Computed values

Compound; System; Functional; Remark; Result
bare TiN(100); "reaction Ru(EtCp)(NC4H4) → C11H12NRu* + H* (by C-H scission, on the surface's metal atoms; Ru(EtCp)(NC4H4) = (ethylcyclopentadienyl)(pyrrolyl)ruthenium) at a full inhibitor layer of bis(dimethylamino)dimethylsilane (bound by SiMe2(NMe2)2 → SiC4H12N* + C2H6N*; 1.1 per nm²), 1.78 nm² cell, gas at 10 Pa"; transition-state theory on optB88-vdW//r2SCAN+rVV10; "not checked against measurements; an unconfirmed saddle; with estimated vibrations"; "log10 of the reverse rate constant in s⁻¹ (250 °C) 8.1; log10 of the reaction probability per collision (250 °C) -13.7"
bare W(110); "reaction MoOCl4 → MoOCl3* + Cl* at a full inhibitor layer of butanethiol (bound by BuSH → C4H9S* + ½ H2; 6.1 per nm²), 1.48 nm² cell, gas at 10 Pa"; transition-state theory on rev-vdW-DF2//r2SCAN+rVV10; "not checked against measurements; each molecule is taken to wait as the bound ion; from a constrained structure, not a true saddle; the inhibitors move aside, over an unknown barrier; the top may be a constrained point on the way into the layer; with estimated vibrations"; log10 of the reverse rate constant in s⁻¹ (400 °C) 0.6
distorted bare cubic TaN(100) surface; "reaction MoO2Cl2 → MoO2Cl* + Cl* at a full inhibitor layer of bis(dimethylamino)dimethylsilane (bound by SiMe2(NMe2)2 → SiC4H12N* + C2H6N*; 1.3 per nm²), cell footprint 1.54 nm², gas pressure set to 10 Pa"; transition-state theory on rev-vdW-DF2//r2SCAN+rVV10; "not checked against measurements; from a constrained structure, not a true saddle; its electronic state is in doubt; the ideal slab's distortion is peculiar to this cell; with estimated vibrations"; "log10 of the reverse rate constant in s⁻¹ (400 °C) 8.2; log10 of the reaction probability per collision (400 °C) 0.0"
clean Ru(0001); "reaction [C4H9O3Si]H* + RuO4 → [C4H9O3Si]RuO3(OH)* at a full inhibitor layer of butyltrihydroxysilane (bound by Si(nBu)(OH)3 → SiC4H11O3* + ½ H2; 5.1 per nm²), less one molecule per cell,, cell footprint 1.57 nm², gas pressure set to 10 Pa"; transition-state theory on r2SCAN+rVV10; "not checked against measurements; from a constrained structure, not a true saddle; other bonds change too; the reference layer relaxed to a lower form; the top may be a constrained point on the way into the layer; with estimated vibrations"; log10 of the reverse rate constant in s⁻¹ (250 °C) -8.9
amorphous HfO2 surface with an OH density of 6.7 nm⁻²; "reaction O-H* + HfI4 → O-HfI3* + HI at a full inhibitor layer of bis(dimethylamino)dimethylsilane (bound by SiMe2(NMe2)2 + H* → SiC4H12N* + C2H7N; 1.7 per nm²), less one molecule per cell,, cell footprint 1.19 nm², gas pressure set to 10 Pa"; transition-state theory on ωB97M-V//r2SCAN+rVV10; "not checked against measurements; from a constrained structure, not a true saddle; one patch of a glass that a learned potential made; other bonds change too; the top may be a constrained point on the way into the layer; with estimated vibrations"; log10 of the reverse rate constant in s⁻¹ (250 °C) 2.0
clean Cu(100); "reaction MoCl5 → MoCl5* (between the inhibitors) at a full inhibitor layer of butanethiol (bound by BuSH → C4H9S* + ½ H2; 5.9 per nm²), less one molecule per cell,, cell footprint 1.01 nm², gas pressure set to 10 Pa"; transition-state theory on rev-vdW-DF2//r2SCAN+rVV10; "not checked against measurements; from a constrained structure, not a true saddle; the inhibitors move aside, over an unknown barrier; the reference layer relaxed to a lower form; the top may be a constrained point on the way into the layer; with estimated vibrations"; log10 of the reverse rate constant in s⁻¹ (400 °C) 6.4
hydroxylated m-ZrO2(-111) surface (4.5 bridging OH/nm²); "reaction [C2H3O2]* + HfCl4 → Cl* + [C2H3O2]HfCl3* at a full inhibitor layer of acetic acid (bound by AcOH + OH* → C2H3O2* + H2O; 4.5 per nm²), less one molecule per cell,, cell footprint 1.33 nm², gas pressure set to 10 Pa"; transition-state theory on rev-vdW-DF2//r2SCAN+rVV10; "not checked against measurements; a higher saddle may lie on the way; an unconfirmed saddle; in the adsorbed product the ligand only bridges to the surface; with estimated vibrations"; log10 of the reverse rate constant in s⁻¹ (250 °C) 7.7
native oxide of Co metal (wurtzite CoO(0001) model, 5.7 bridging OH groups per nm²); "reaction MoCl5 → MoCl4* + Cl* at a full inhibitor layer of butylphosphonic acid (bound by BuPO3H2 → PC4H10O3* + H*; 2.8 per nm²), less one molecule per cell,, cell footprint 1.40 nm², gas pressure set to 10 Pa"; transition-state theory on HSE06-D3(BJ)//r2SCAN+rVV10; "not checked against measurements; a surface atom is drawn up, over an unknown barrier; from a constrained structure, not a true saddle; in the adsorbed product the ligand only bridges to the surface; its electronic state is in doubt; with estimated vibrations"; log10 of the reverse rate constant in s⁻¹ (400 °C) 4.3